r²SCAN with semicore states gives non-crystalline InGaZnO4 (defect-free) (remark: such values missed their lab check; a learned potential made the glass) an average magnitude of the ¹⁷O quadrupole coupling constant C_Q (mean of 8 melt-quenched structures) of 3.62 MHz, an average absolute oxygen-17 quadrupole coupling constant C_Q (smallest of 8 quenched samples) of 3.27 MHz, a largest site-averaged ¹⁷O C_Q magnitude among 8 quenched models of 3.86 MHz, a scatter (1σ) of the mean size of the quadrupole coupling C_Q of ¹⁷O (over 8 quenched samples) of 0.18 MHz, a mean size of the quadrupole coupling C_Q of ⁶⁷Zn (mean over 8 quenched samples) of 22.9 MHz and a mean size of the quadrupole coupling C_Q of ⁶⁷Zn (lowest of 8 quenched samples) of 20.2 MHz.